Simulation summary

trigonal Y2O2S by r2SCAN → volume 16 Å³ per atom
PbHgS2 (space group Fd-3m) by r²SCAN+rVV10 → volume 23 Å³ per atom
Al2GeS4 (space group P-3m1) by r²SCAN+D4 → volume 21 Å³ per atom
SrCa2SnTe4 (space group Pmm2) by r2SCAN → volume 34 Å³ per atom